Simulation summary

According to WC, BaIn<sub>3</sub>Mg (I-4m2, No. 119) has a DOS within ~0.2 eV of E<sub>F</sub> of 0.339 states/eV per atom.

According to GGA-PBEsol, PSiTa (P4/nmm, No. 129) (using the TaSiAs cell parameters) has a (ρλ)_c of 31.13 10⁻¹⁶ Ω m².